DFT results

Q: What does DFT (PBEsol) give for HfSe2 [Pca21]?
A: The formation enthalpy is -1.2 eV atom⁻¹.